With optB88-vdW, we obtain for Pd4Ni2SnGe2 (Pm) (remark: doubtful: the cell and its end members may not have kept one structure) an energy of mixing from Pd4Ni2Ge3 and Pd4Ni2Sn3 in the Amm2 structure of -11.78 meV/atom.